Calculated properties

| compound | space group | functional | bulk modulus B<sub>0</sub> [GPa] |
|---|---|---|---|
| Rb2PdBrCl2I | Amm2 | GGA-PBEsol | 11 |